Calculated properties

Formula, Space group, Case, Method, Remark, Result, measured
In2AlP2As, "Cm, #8", at 0.5 GPa, DD-RSH-CAM, -, calculated bandgap 1.71 eV, -
Hf3InN, Cmcm, -, r²SCAN, -, a-axis lattice constant 3.329 Å; lattice constant b 11.75 Å; unit-cell parameter c 9.046 Å; crystal density 12.47 g/cc; average nearest-neighbor distance 2.388 Å; average distance d_avg from In to the 11 nearest atoms 3.082 Å, -
Si2Ge3C, "Imm2, #44", +2.25% shear strain between [010] and [100], r²SCAN, without LO-TO splitting, highest Γ-point phonon frequency 651 cm-1, -
MnAu4, "I4/m, #87", -, HISS, -, density of states within about 0.2 eV of the Fermi energy 0.233 states/eV per atom; DOS spin polarization near EF -4.31 %; maximum atom-resolved spin moment 4.629 μ_B, "ordered moment = 4.15 μB (for Mn, ordered alloy)"
Cd5Mn3Se4Te4, "R3m, #160", on the lattice of Cd5Zn3Se4Te4, r²SCAN, -, maximum atom-resolved spin moment 4.557 μ_B, -
Pb3CGe2, "I-4m2, #119", -, HSE, without LO-TO splitting, highest Γ-point phonon frequency 418 cm-1, -
RuO2, "P42/mnm, #136", "+3% biaxial strain in the (110) plane, other dimensions held", r²SCAN, -, density of states within about 0.2 eV of the Fermi energy 0.539 states/eV per atom; strain energy per atom 40.78 meV atom⁻¹; average in-plane stress (σxx + σyy)/2 (tensile > 0) 19.37 GPa, -
TiFe2Co2Au, "Imm2, #44", -, PBEsol+DMFT, -, largest long-lived d-shell local moment in the paramagnetic state 1.836 μ_B; largest instantaneous d-shell magnetic moment 2.362 μ_B, -
HfPbGe2O8, "Pmmm, #47", -, GGA-PBEsol, -, E_f -1.88 eV per atom, -
ZrRuCoAl, "F-43m, #216", -, GGA-PBEsol, -, elastic stiffness coefficient c44 93.94 GPa; Poisson's ratio (Hill) 0.285; longitudinal sound velocity vl (polycrystalline) 6.354 km s⁻¹; transverse sound velocity vt of the polycrystalline aggregate 3.482 km s⁻¹; θD^el 476.3 K, -
GaAl3As2PSb, Pm, -1% biaxial strain in the (001) plane, PET-OMAD-S (machine-learned potential), -, frequency of the lowest Γ-point optical mode (negative values denote imaginary frequencies) 47.41 cm-1, -
YAl2GaN4, "Pmm2, #25", -, r2SCANh, -, calculated bandgap 2.96 eV, -